Within HSE06, the point defect Ge(P) in a sheet of CaPS3 (1 in 6) is found to have an a-axis lattice constant of 6.587 angstrom, a thickness between the outermost atoms of 3.420 angstrom and a change in the in-plane area per atom of 0.826 %.
Within HSE06, Pb substituting for Ga in GaNbO4 (C2/m) (1 in 6) is found to have a computed largest spacing between adjacent energy levels near the Fermi level of 2.339 eV, a computed E_gap (HOMO-LUMO) of 1.140 eV, a net spin magnetisation per cell of 1 Bohr magnetons and a highest spin moment of any atom of 0.210 Bohr magnetons.